Simulation summary

Within a learned potential, on a structure that the potential relaxed and DFT didn't, NaMgPtH6 [F-43m, no. 216] is found to have a volume after relaxation with a machine-learning interatomic potential instead of DFT of 8.62 A^3/atom, an E_f (MLIP energy and geometry, not DFT-relaxed) of -0.171 eV per atom and a MLIP energy above competing phases (MLIP-relaxed structure, no DFT relaxation) of 148 meV per atom.

Within a learned potential, on a structure that the potential relaxed and DFT didn't, Nb6As5Se8Br [P1, no. 1] is found to have a volume after relaxation with a machine-learning interatomic potential instead of DFT of 18.78 A^3/atom, an E_f (MLIP energy and geometry, not DFT-relaxed) of -0.752 eV per atom and a MLIP energy above competing phases (MLIP-relaxed structure, no DFT relaxation) of 70 meV per atom.